| Compound | Symmetry | Case | Method | Remark | Result |
|---|---|---|---|---|---|
| LaSc2AlO6 | Pmn21 | - | r2SCAN | - | harmonic mean of the directional hole effective masses 1.566 m0 |
| trigonal Pd₃Co₁₁ | P3m1 | - | MACE-MPA-0 (machine-learned potential) | - | polycrystalline shear modulus in the Voigt-Reuss-Hill approximation 88.44 GPa; polycrystalline Young's modulus (Hill) 230.0 GPa; elastic constant C11 326.6 GPa; elastic constant C12 148.6 GPa; elastic constant C13 104.1 GPa; elastic constant C33 358.7 GPa |
| GeSb2Se4 | - | sheet | PET-OMat-S (machine-learned potential) | - | average two-dimensional elastic modulus E2D 54.70 N/m |
| tetragonal Sn₄PbSeTe₄ | I4mm | - | HSE06 | doubtful: the step to a band edge, which was taken from another method's bands, may not hold here | calculated minimum direct energy gap 0.421 eV |